Calculated properties

A silicon dopant on an antimony site (Si_Sb) in B3 O8 Rb2 Sb1 (P21/c) (at the chemical potential limit most favorable to the defect) was studied in r2SCAN with HSE06 band edges (remark: further charges may be stable), where its charge-state 0 formation energy (EF at the VB maximum) equals 2.41 eV and its charge-state -1 formation energy (EF at the VB maximum) equals 5.05 eV. A vacancy on the oxygen sublattice (V_O) in Ba1 In2 O4 (P21/c) (Wyckoff 4e, fractional coordinates (0.09, 0.69, 0.45), defect formation energy minimized over allowed chemical potentials) was studied in r2SCAN with HSE06 band edges, where its charge-state +2 formation energy (EF at the VB maximum) equals -3.75 eV and its charge-state 0 formation energy (EF at the VB maximum) equals 1.21 eV. Hydrogen at an interstitial site (H_i) in F4 In1 Sc1 (C2/c) (at the chemical potential limit most favorable to the defect) was studied in r2SCAN with HSE06 band edges, where its charge-state +1 formation energy (EF at the VB maximum) equals 0.60 eV, its charge-state 0 formation energy (EF at the VB maximum) equals 1.79 eV and its charge-state -1 formation energy (EF at the VB maximum) equals 3.92 eV. Within r2SCAN with HSE06 band edges, hydrogen at an interstitial site (H_i) in Ca5 P8 (C2/m) (at the chemical potential limit most favorable to the defect) is found to have a charge-state +1 formation energy (EF at the VB maximum) of 0.19 eV and a charge-state -1 formation energy (EF at the VB maximum) of 3.06 eV. A lithium dopant on a cadmium site (Li_Cd) in ordered Cd0.75Zn0.25O (Pmn21) (Wyckoff position 4b at (0.25, 0.33, 0.5), most favourable chemical potential limit for the defect) was studied in r2SCAN with HSE06 band edges, where its charge-state +1 formation energy (EF at the VB maximum) equals 1.73 eV, its charge-state 0 formation energy (EF at the VB maximum) equals 1.80 eV and its charge-state -1 formation energy (EF at the VB maximum) equals 1.98 eV. A vacancy on the sodium sublattice (V_Na) in Li3 Na1 O4 Si1 (I41/a) (at the chemical potential limit most favorable to the defect) was studied in r2SCAN with HSE06 band edges (remark: further charges may be stable), where its charge-state 0 formation energy (EF at the VB maximum) equals 1.37 eV and its charge-state -1 formation energy (EF at the VB maximum) equals 3.10 eV. Within r2SCAN with HSE06 band edges, a gallium self-interstitial (Ga_i) in calcium selenogallate (Fddd) (at the chemical potential limit most favorable to the defect) (remark: further charges may be stable) is found to have a charge-state +3 formation energy (EF at the VB maximum) of -0.70 eV, a charge-state +2 formation energy (EF at the VB maximum) of -0.14 eV and a charge-state +1 formation energy (EF at the VB maximum) of 0.00 eV. Within r2SCAN+rVV10 with HSE06 band edges, a nitrogen dopant on a selenium site (N_Se) in As1 Cs1 Se2 (Pbca) (Wyckoff 8c, x = 0.02, y = 0.63, z = 0.72, in the chemical potential limit that most favors the defect) is found to have a charge-state -1 formation energy (EF at the VB maximum) of 3.42 eV. Within r2SCAN with HSE06 band edges, a gallium self-interstitial (Ga_i) in hexagonal gallium(III) sulfide (at the chemical potential limit most favorable to the defect) is found to have a charge-state +3 formation energy (EF at the VB maximum) of -2.28 eV, a charge-state +2 formation energy (EF at the VB maximum) of -0.54 eV, a charge-state +1 formation energy (EF at the VB maximum) of 0.90 eV, a charge-state 0 formation energy (EF at the VB maximum) of 2.85 eV, a charge-state -1 formation energy (EF at the VB maximum) of 5.47 eV and a charge-state -2 formation energy (EF at the VB maximum) of 8.76 eV. Within r2SCAN with HSE06 band edges, a vacancy on the copper sublattice (V_Cu) in Cu1 La3 S7 Si1 (P63) (at the chemical potential limit most favorable to the defect) (remark: further charges may be stable) is found to have a charge-state +1 formation energy (EF at the VB maximum) of 0.77 eV, a charge-state 0 formation energy (EF at the VB maximum) of 0.90 eV and a charge-state -1 formation energy (EF at the VB maximum) of 1.32 eV. Within r2SCAN with HSE06 band edges, a gallium dopant on a germanium site (Ga_Ge) in Ge1 In2 S4 (Pnma) (at the chemical potential limit most favorable to the defect) is found to have a charge-state +1 formation energy (EF at the VB maximum) of 0.49 eV and a charge-state -1 formation energy (EF at the VB maximum) of 2.03 eV. Cl on S's site in 2H-WS2 (P63/mmc) (in the growth that favours it most) was studied in r2SCAN+rVV10 with HSE06 band edges, where its charge-state +1 formation energy (EF at the VB maximum) equals 0.55 eV and its charge-state -1 formation energy (EF at the VB maximum) equals 3.18 eV. Within r2SCAN+rVV10 with HSE06 band edges, a fluorine dopant on a tellurium site (F_Te) in Ag1 Hf1 K1 Se1 Te2 (P21/m) (Wyckoff 2e, fractional coordinates (0.78, 0.25, 0.06), defect formation energy minimized over allowed chemical potentials) is found to have a charge-state +1 formation energy (EF at the VB maximum) of 1.23 eV and a charge-state -1 formation energy (EF at the VB maximum) of 2.19 eV. An indium dopant on a zinc site (In_Zn) in zinc bromide (I41/acd) (at the chemical potential limit most favorable to the defect) was studied in r2SCAN+rVV10 with HSE06 band edges, where its charge-state +1 formation energy (EF at the VB maximum) equals -1.67 eV, its charge-state 0 formation energy (EF at the VB maximum) equals 1.14 eV and its charge-state -1 formation energy (EF at the VB maximum) equals 4.30 eV. A fluorine dopant on an oxygen site (F_O) in O1 S1 Zn2 (I-42d) (at the chemical potential limit most favorable to the defect) was studied in r2SCAN with HSE06 band edges, where its charge-state +1 formation energy (EF at the VB maximum) equals -1.46 eV and its charge-state 0 formation energy (EF at the VB maximum) equals 1.07 eV. A tellurium self-interstitial (Te_i) in ordered Hg0.5Zn0.5Te (P-4m2) (at the chemical potential limit most favorable to the defect) was studied in r2SCAN+rVV10 with HSE06 band edges, where its charge-state +2 formation energy (EF at the VB maximum) equals 1.92 eV, its charge-state +1 formation energy (EF at the VB maximum) equals 1.51 eV and its charge-state 0 formation energy (EF at the VB maximum) equals 1.85 eV.